First-principles data

- Mo at the (20-21)[1-210] symmetric tilt grain boundary of hcp Ru, one solute atom per 0.72 nm²: RPBE (remark: only its sign in r2SCAN was checked against measurements) effect of solute on work of separation, per solute atom, Rice-Wang (positive = cohesion-enhancing, negative = embrittling), ground-state solute site on either fracture surface -0.18 eV
- GaP [P6_3mc], I2 stacking fault on (0001): HSE06 on r²SCAN geometries planar fault energy -44.0 mJ/m²
- TiN [Fm-3m], neutral N vacancy: optB86b-vdW on r²SCAN geometries (remark: not checked against measurements) formation energy referenced to N2 2.93 eV
- hydroxyl-covered monoclinic ZrO2(-111) with a bridging OH density of 4.5 × 10¹⁴ cm⁻², S atom (in CH3O3S; bonded to 3 O and C) of reacted MeSO3H (split into CH3O3S (on Zr) and H (on O)), coverage 0.75 per nm²: r²SCAN ΔSCF on r²SCAN+rVV10 geometries (remark: not checked against measurements; other products may be lower) S 2p3/2 binding energy shift with respect to S bound to 3 O and one C in gaseous methanesulfonic acid -1.28 eV, initial-state part of the S 2p3/2 shift (relative to S bonded to 3 O and C in gaseous MeSO3H) 0.24 eV, final-state (screening) part of the S 2p3/2 shift (relative to S bonded to 3 O and C in gaseous MeSO3H) -1.52 eV
- gas-phase oxidative addition Rh(acac) + N2H4 → Rh(acac)(NH2)2, acac: acetylacetonate: transition-state theory with Eckart tunneling on ωB97M-V//ωB97X-D3(BJ) (remark: this method missed its lab check on rates; a ground state's spin is unsure; may be far slower at low pressure) log10(k_∞/k_coll) at 100 °C -8.1, log10(k_∞/k_coll) at 200 °C -7.5, log10(k_∞/k_coll) at 300 °C -7.1, log10(k_∞/k_coll) at 400 °C -6.7
- C2/m β-Ga2O3 as a free-standing (-201) film of 6 cation layers, indexed on a 12.2 × 3.0 × 5.8 Å cell, 2×1 cell, with 2 H2O taken up on each face per 45 Å² cell: r²SCAN+rVV10 (remark: the same calculation in HSE06 missed its lab check; sensitive to the arrangement of H; the k-mesh can miss a band edge) bulk-referenced ionization potential (average of the two surfaces) 8.00 eV
- zinc-blende AlP [F-43m], interstitial Ru: HSE06 (remark: a lower state may be missing; this method missed its lab check on levels) ZPL position for hole capture by a center of charge 0 1.40 eV, Franck–Condon shift for hole capture at charge 0 0.25 eV, average phonon energy ⟨ħω⟩ for hole trapping at a defect of charge 0 42 meV, lower limit of the Huang-Rhys parameter for hole capture at q = 0 6.1, classical activation energy for non-radiative capture of a hole by the defect with charge 0 1.29 eV, peak photon energy emitted if hole capture by the 0 charge state is radiative 1.15 eV
- rutile SnO2 [P42/mnm], F on O's site next to N on O's site, charge 0: r²SCAN (remark: such values missed their lab check) mean initial-state O 1s binding energy shift of 4 atoms at 2.6 Å from the defect centre, relative to the pristine crystal -0.05 eV, mean initial-state O 1s binding energy shift of 4 atoms at 3.9 Å from the defect centre, relative to the pristine crystal 0.16 eV, mean initial-state O 1s binding energy shift of 3 atoms at 4.0 Å from the defect centre, relative to the pristine crystal -0.14 eV, O 1s XPS binding energy shift from the pristine host (initial-state approximation, one atom 5.4 Å away from the defect center) 0.18 eV
- gas-phase dissociative electron attachment e⁻ + GeH2Me2 → GeHMe2⁻ + H: r²SCAN-D4//ωB97X-D3(BJ) (remark: not checked against measurements) 0 K thermochemical limit for the reaction 2.30 eV
- single Co adatom on 4H-SiC(0001), with one H on each top Si atom: r²SCAN+rVV10 (remark: this method missed its lab check on barriers) lowest-barrier direction's hop activation energy 0.736 eV
- an adlayer of PF3 on Si-terminated IrSi(011) (axes b < a < c), 1.57 nm² cell: RPBE//rev-vdW-DF2 (remark: not checked against measurements; the surface itself rearranges; at best metastable in rev-vdW-DF2; a forced packing, past saturation) coverage-averaged adsorption energy at 6.4/nm², per adsorbate, negative when stable 0.30 eV
- lutetium-doped wurtzite AlN (8.33% of cation sites), stress-free, one quasi-random Al44Lu4N48 cell: HSE06 (remark: the same calculation in r2SCAN+rVV10 missed its lab check) in-plane optical dielectric constant (perpendicular to c) 4.31, out-of-plane optical dielectric constant (parallel to c) 4.49